Simulation summary

Compound, System, Functional, Remark, Result
abstraction reaction SiH2Cl2 + CH3 → SiHCl2 + CH4 in the gas phase, -, PW6B95-D3(BJ)//ωB97X-D3(BJ), the same calculation in ωB97M-V missed its lab check on activation energies, "activation enthalpy at 298 K (from separated reactants, doublet path) 15.1 kJ/mol"
"Rb–Cd pair (neutral atoms, isolated)", "collision: head-on, energy: CM frame, electronic state: lowest found", scalar-relativistic Hartree-Fock, not checked against measurements, distance of closest approach (at 1 eV) 2.895 Å; distance of closest approach (at 3 eV) 2.399 Å; distance of closest approach (at 10 eV) 1.891 Å; distance of closest approach (at 30 eV) 1.522 Å; distance of closest approach (at 100 eV) 1.183 Å; distance of closest approach (at 300 eV) 0.925 Å
"In-Ga-Zn oxide (amorphous, 10:1:1 metal atomic ratio)", "O atom (bonded to 3 In; 3.15 Å from the defect) at an O vacancy holding two H (charge +2; as one H on metal and a hydroxyl; the missing O was bonded to 4 In; nearest metals In at 2.1 Å, In at 2.2 Å, In at 2.3 Å, In at 2.3 Å and In at 3.4 Å)", LAK on r²SCAN geometries, such values missed their lab check; a learned potential made the glass, quadrupole coupling C_Q of ¹⁷O 3.44 MHz
polar orthorhombic (Pca21) ZrO2 with Gd on 6.25% of the cation sites and compensating vacancies on 1.56% of the O sites, "(001) film at 0% biaxial strain, one quasi-random Zr30Gd2O63 cell", r2SCAN, not checked against measurements, mean static permittivity (at fixed strain) 27.1; static permittivity normal to the film (at fixed strain) 31.6; mean optical permittivity 4.95; static permittivity along the long axis a (at fixed strain) 21.7; static permittivity along b (at fixed strain) 28.0; static permittivity along the polar axis c (at fixed strain) 31.6